Simulation summary

β-gallium oxide (space group C2/m, monoclinic), Ca substitutional on Ga (CaGa), 6-coordinate Ga site, mean Ga–O bond length 2.00 Å, spin-only moments 2 μB (charge +1) and 1 μB (charge 0), charge 0 in a higher-lying local minimum; HISS (remark: such values missed their lab check); vertical PL energy, conduction band electron captured by the defect at q = +1 2.83 eV
m-hafnium oxide, Ti substitutional on Hf next to an interstitial N atom (Ti_Hf–Nᵢ), spin state with total moment 1 μB for defect charge 0 and 0 μB for defect charge -1; r2SCAN (remark: one charge is never the lowest (negative U); such energies were too low in their lab check); vertical PL energy, conduction band electron captured by the defect at q = 0 1.32 eV; vertical excitation energy from the defect level to the CBM, initial charge state -1 4.09 eV
4H-silicon carbide, As substitutional on Si next to an interstitial H atom (As_Si–Hᵢ), quasi-cubic (k) Si site, total magnetic moment 1 μB for q = +1 and 0 μB for q = 0, metastable configuration for q = 0; DD-r2SCAN (remark: one charge is never the lowest (negative U); such values missed their lab check); vertical PL energy, conduction band electron captured by the defect at q = +1 1.36 eV; vertical excitation energy from the defect level to the CBM, initial charge state 0 2.61 eV; classical (Franck-Condon) emission energy for radiative hole capture at charge 0 0.89 eV; vertical photoionization energy for hole emission from charge state +1 2.14 eV
monoclinic zirconia, Pt substitutional on Zr (PtZr), total spin moment of 1 μB in the -1 charge state and 0 μB in the -2 charge state, with a metastable structure in the -2 charge state; HISS (remark: one charge is never the lowest (negative U); the host also self-traps holes; such values missed their lab check); classical (Franck-Condon) emission energy for radiative hole capture at charge -2 3.11 eV; vertical photoionization energy for hole emission from charge state -1 5.70 eV
sapphire (alumina), Pt substitutional on Al (PtAl), spin state with total moment 2 μB for defect charge -1 and 1 μB for defect charge -2; HSE06 (remark: one charge is never the lowest (negative U); such energies were too low in their lab check); vertical PL energy, conduction band electron captured by the defect at q = -1 0.26 eV; vertical excitation energy from the defect level to the CBM, initial charge state -2 4.45 eV; classical (Franck-Condon) emission energy for radiative hole capture at charge -2 3.67 eV; vertical photoionization energy for hole emission from charge state -1 7.85 eV
HZO (space group Pc, monoclinic), Hf vacancy defect (VHf), spin state with total moment 1 μB for defect charge -3 and 0 μB for defect charge -4; HISS (remark: one charge is never the lowest (negative U); the host also self-traps holes; such values missed their lab check); classical (Franck-Condon) emission energy for radiative hole capture at charge -4 0.60 eV; vertical photoionization energy for hole emission from charge state -3 4.16 eV
diamond cubic silicon, substitutional As atom next to a substitutional Te atom (AsSi–TeSi), spin state with total moment 1 μB for defect charge +2 and 0 μB for defect charge +1; DD-r2SCAN (remark: it has rearranged away from the named sites; the pair isn't bound at some charges; such values missed their lab check); vertical PL energy, conduction band electron captured by the defect at q = +2 0.79 eV; vertical photoionization energy for hole emission from charge state +2 0.36 eV
wurtzite GaN (space group P63mc), Ge on Ga's site next to interstitial N, net spin 2 μB at charge +2 and 1 μB at charge +1; HISS (remark: the pair isn't bound at some charges; such values missed their lab check); vertical PL energy, conduction band electron captured by the defect at q = +2 1.62 eV; vertical excitation energy from the defect level to the CBM, initial charge state +1 3.45 eV; classical (Franck-Condon) emission energy for radiative hole capture at charge +1 0.60 eV; vertical photoionization energy for hole emission from charge state +2 2.44 eV